Simulation summary

La2AgIn3 (P3m1, No. 156) was studied in SCAN+rVV10, where its electronic DOS in a window of about ±0.2 eV centered on the Fermi energy equals 0.153 states/eV per atom.